First-principles data

PBEsol+D3 gives a two-dimensional crystal of CuSe2Cl (#14) (1 layer) a calculated energy band gap of 0.84 eV. Measurements on bulk CuSe2Cl (P21/c) find an optical gap of 1.6 eV (single crystal, 298 K, spectral reflectance).
PBEsol predicts that Hf substituting for Gd in MgGdAg (P31m) (1 in 9) (remark: not the ground state) has a D(E) averaged from about 0.4 eV below to about 0.4 eV above EF of 1.419 states/eV per atom, an electron spin polarization in an energy window around EF of -38.02 %, a M_tot per cell of 58.51 μB and a highest spin magnetic moment among all atomic sites of 7.072 μB.
r²SCAN0 predicts that carbon incorporated on the selenium sublattice in 2H-WSe2 (#194) (1 in 16) has a calculated maximum gap around the Fermi energy of 0.833 eV and a calculated energy gap between occupied and unoccupied states of 0.833 eV. In the lab, WSe2 (P63/mmc) shows a band gap of 1.2 eV (n-type).
HSEsol+SOC gives the (010) HfW3C4 surface (#12) (7.8 Å film) a calculated energy band gap of 0.00 eV.
PET-OMat-S (machine-learned potential) predicts that hafnium incorporated on the scandium sublattice (site 1 of 3) in YSc3Cu4 (#123) (1 in 12) has a ΔE_sub of 0.37 eV.
r2SCAN predicts that KAuCl2 (#12) has an enthalpy of formation of -1.25 eV per atom.
r²SCAN+SOC gives the (11-20) Ru6Pt surface (#166) (4.0 Å film) (remark: doubtful: it includes the strain energy of another functional's geometry) a γ_surf of 2.81 J m⁻².
PBEsol gives tin incorporated on the hafnium sublattice (site 4 of 5) in Hf5TiNbN7 (#160) (20% Sn) a D(E) averaged from about 0.4 eV below to about 0.4 eV above EF of 0.274 states/eV per atom.